Compound & Symmetry & Case & Theory & Remark & Result \\
\hline
zinc-blende GaSb & F-43m & interstitial Mo & r²SCAN+rVV10 with HSE06 band edges & a lower state may be missing; a charge may not be stable & highest stable charge state 2 e \\
AlN(0001) surface terminated by NH$_2$ on three quarters of the top Al and by NH$_3$ on the remaining quarter & - & reaction Mo(MeCp)(CO)2(NO) → Mo(MeCp)(CO)(NO)* + CO (Mo(MeCp)(CO)2(NO) = dicarbonyl(methylcyclopentadienyl)(nitrosyl)molybdenum), surface cell area 1.00 nm², p = 10 Pa & transition-state theory on ωB97M-V//r²SCAN+rVV10 & r2SCAN+rVV10 missed its lab check on sticking probabilities; the polar slab has an unscreened field & Arrhenius E$_a$ of the reaction from the adsorbed state at 250 °C 1.47 eV; base-10 logarithm of the unimolecular rate constant from the adsorbed state in s⁻¹ at 250 °C -1.4; log10(k_−1/s⁻¹) for the reverse step at 250 °C 4.2; log10 of the reaction probability at 250 °C -12.9 \\
ZrCl4 adsorbed on TiN(111), with a full layer of O in the places of the next N & - & coverage 1.08 per nm², intact & rev-vdW-DF2 & not checked against measurements; an idealized termination; at best metastable, as a reacted form is lower in r2SCAN+rVV10 & adsorption energy, defined as E(adsorbate/surface) − E(surface) − E(free adsorbate) -0.40 eV \\
sinoite (disilicon dinitride oxide) & - & Be dopant on a Si site, μ$_i$ = μ$_i$(pure element) for every species & rev-vdW-DF2 with HSE06 band edges & an unsure finite-size correction; not checked against measurements & E$_{form}$ (E$_F$ at midgap) 1.38 eV; ground-state defect charge for E$_F$ − E$_V$ = E$_g$/2 -2 e \\
alpha-quartz silicon dioxide & P3$_2$21 & Pd dopant on a Si site, μ$_{tot}$(q = 0) = 2 μB, μ$_{tot}$(q = -1) = 1 μB, q = -1 in a metastable atomic configuration & HISS & the spin is unsure; a lower state was found; such values missed their lab check & reorganisation energy λ for q = 0, starting at the q = -1 equilibrium geometry 1.17 eV; Huang–Rhys factor on the q = 0 potential energy surface, starting from the q = -1 structure 41; effective phonon energy ħΩ in charge state 0, along the 0/-1 configuration coordinate 22 meV; reorganisation energy λ for q = -1, starting at the q = 0 equilibrium geometry 1.22 eV; Huang–Rhys factor on the q = -1 potential energy surface, starting from the q = 0 structure 37; effective phonon energy ħΩ in charge state -1, along the 0/-1 configuration coordinate 26 meV \\
the gas-phase oxidative addition RhCp + H2 → RhH2Cp & - & - & PBE0-D3(BJ) on a saddle from the learned potential OrbMol-v2 & not checked against measurements; DFT didn't confirm this saddle & transition-state electronic energy relative to the separated reactants (triplet path, step 1 of 2) -2.4 kJ/mol; transition-state electronic energy relative to the separated reactants (triplet path, step 2 of 2) -58.7 kJ/mol \\
amorphous Al2O3 on amorphous In3GaZn2O8 & - & O atom (bonded to 2 Ga at 1.79 to 2.01 Å and 1 Zn at 1.95 Å; 3.5 Å from the defect's centre; 1.5 Å into the amorphous In3GaZn2O8 from the interface) at an O vacancy (charge +2; 0.1 Å into the amorphous In3GaZn2O8 from the interface) in a stack & r²SCAN ΔSCF on HSE06 geometries & atoms' shifts narrowly missed their lab check; one small model of the interface; includes a wider rearrangement of the stack; atoms move off their sites & O 1s binding energy shift with respect to the same atom without the defect 1.10 eV \\
dissociative electron attachment to gas-phase V(O)H$_2$ yielding VH$_2$⁻ + O & - & - & r²SCAN-D4//ωB97X-D3(BJ) & not checked against measurements & thermochemical reaction threshold ΔE(0 K) 5.88 eV \\
clean NiAl (110) facet & - & H2 adsorbed, surface cell area 0.92 nm², p = 10 Pa & transition-state theory on rev-vdW-DF2//r²SCAN+rVV10 & not checked against measurements & log10(equilibrium coverage) of the molecularly adsorbed species at 250 °C, as a fraction of sites and with reactions neglected -10.8 \\
cubic gallium(III) arsenide (GaAs) & F-43m & As substituting for Ga at the (111) coherent twin boundary, rotation twin, charge state 0, relative to the same site in the bulk & r²SCAN (VASP) & not checked against measurements & relative energy of the site in a hexagonally stacked layer 1.2 Å from the fault centre towards the anion-terminated face -0.059 eV; relative energy of the site with local cubic stacking 2.0 Å from the fault midplane on the cation-face side -0.123 eV; segregation energy E$_{seg}$ (negative if favorable) in locally cubic stacking, 4.5 Å from the fault center on the anion-face side 0.007 eV; relative energy of the site with local cubic stacking 5.3 Å from the fault midplane on the cation-face side 0.002 eV \\
diamond-cubic germanium & - & Sn–Si complex ($\mathrm{Sn_{Ge}}$–$\mathrm{Si_{Ge}}$), at the measured lattice, charge 0, atom: Ge with 3 Ge at 2.44 Å and 1 Sn at 2.58 Å, 2.6 Å from the defect & r2SCAN & - & ground-state Bader charge of Ge -0.10 e; Ge Bader charge variation ΔQ with respect to the perfect lattice -0.10 e \\
the gas-phase dissociative ionization e⁻ + MoO(OH)2 → MoO(OH) + OH⁺ + 2 e⁻ & - & - & r²SCAN-D4//ωB97X-D3(BJ) & not checked against measurements; a ground state's spin is unsure & thermochemical reaction threshold ΔE(0 K) 17.34 eV \\
AuAl2 & Fm-3m & interstitial H, another low site, H next to 1 Au and 2 Al, 1.56 Å from the nearest ideal Al site & r2SCAN & - & shortest H-Au interatomic distance 1.77 Å; shortest H-Al interatomic distance 1.78 Å \\
clean Mo(110) & - & reaction W(CO)5* → W(CO)4* + CO* (further dissociation; following W(CO)6 → W(CO)5* + CO*; the grafted W is bonded to four Mo of the surface), periodic surface cell, 1.12 nm² & transition-state theory on r²SCAN+rVV10 & not checked against measurements; the products lie above the transition state & base-10 logarithm of the rate constant (s⁻¹) at 100 °C, with an intermediate as the initial state 6.4; base-10 logarithm of the rate constant (s⁻¹) at 200 °C, with an intermediate as the initial state 7.9; base-10 logarithm of the rate constant (s⁻¹) at 300 °C, with an intermediate as the initial state 8.8; base-10 logarithm of the rate constant (s⁻¹) at 400 °C, with an intermediate as the initial state 9.5 \\
gaseous PO2 & - & name: phosphorus dioxide & PBE0-D3(BJ)//ωB97X-D3(BJ) & not checked against measurements & ionization energy without geometry relaxation 11.77 eV; adiabatic IE 10.92 eV; vertical EA 2.89 eV; electron affinity (adiabatic) 3.23 eV; first VDE of the corresponding monoanion 3.49 eV \\
gaseous TeMe(OiPr) & - & - & PBE0-D3(BJ) & - & permanent electric dipole moment 1.58 D; energy of the highest-lying occupied molecular orbital -5.86 eV; calculated HOMO–LUMO gap 4.64 eV; zero-point energy (ZPE) 352.4 kJ/mol; standard molar entropy at 298 K 400 J/(mol K); harmonic frequency of the mode with the highest IR intensity 1145 cm^-1 \\